compound	space group	case	functional	remark	result
rhombohedral Ca4N2ClI(11-20) surface	R-3m	5.5 Å thick	DFT-LDA	-	ionization energy 2.77 eV
In7GaP7As	Pm	neutral In vacancy (site 6 of 7), 32-atom cell	MS-PBEl	-	theoretical widest gap near the Fermi level 0.704 eV; theoretical gap between filled and empty levels 0.000 eV
tetragonal CdZnSn2As4	I-4	-	DFT (PBEsol)	-	theoretical band gap 0.00 eV
monoclinic Bi2O2Se (bismuth oxyselenide)	C2/c	(100) surface, 12.4 Å thick	DFT (PBEsol)	-	electron affinity 3.07 eV
monoclinic Sn2Ge4Te5S	Pm	-	DFT (PBEsol)	-	density 6.091 g/cm³; mean distance to the nearest neighbour 2.699 Å; lattice constant a 6.265 Å; lattice constant b 4.070 Å; lattice constant c 12.91 Å; β of the conventional cell 97.10 °
monoclinic W2Mo3S2Se8	Cm	-	r2SCAN+D3(BJ)	-	mean spacing of the layers 6.470 Å
tetragonal La14InAl	P4/mmm	neutral interstitial aluminum, 32-atom supercell	BEEF-vdW	-	density of states within about 0.4 eV of the Fermi level 1.472 states/eV per atom
hexagonal potassium bismuthide(0001) surface	P63/mmc	5.4 Å thick	r2SCAN+SOC	-	ionization energy 2.08 eV
orthorhombic Ga3AlNP3	Pmm2	indium on the gallium site (site 3 of 3), 1 out of 12	HSE06 hybrid DFT	doubtful: it includes the strain energy of another functional's geometry	substitution energy 0.79 eV
orthorhombic Sc5Co2Te	Fmmm	neutral scandium-on-cobalt antisite defect, 32-atom supercell, referenced to the pure elements	PET-OMat-S (machine-learned potential)	-	defect formation energy 2.20 eV
tetragonal CoPt4	I4/mmm	neutral platinum-on-cobalt antisite defect, 25-atom supercell	HSE06 hybrid DFT	-	density of states within about 0.4 eV of the Fermi level 0.623 states/eV per atom; spin polarisation near the Fermi level -23.92 %; largest spin moment on one atom 2.413 μB
monoclinic AlGa3TeSeS2	Cm	-	r2SCAN+D3(BJ)	-	energy of formation -0.70 eV/atom
monoclinic Sr2MgTeO6	C2/m	selenium on the oxygen site (5-fold site), 1 out of 24	DFT (PBEsol)	-	substitution energy 5.08 eV
monoclinic CsRb2I3Br6	C2/m	-	DFT (PBEsol)	doubtful	hole mass (harmonic mean over directions) 1.233 m_e
monoclinic TaSn2SSe5	Cm	-	HSE06+D3(BJ)	-	density of states within about 0.2 eV of the Fermi level 0.156 states/eV per atom
orthorhombic Ca2MgO3(100) surface	Immm	9.7 Å thick	r2SCAN meta-GGA	-	theoretical band gap 2.48 eV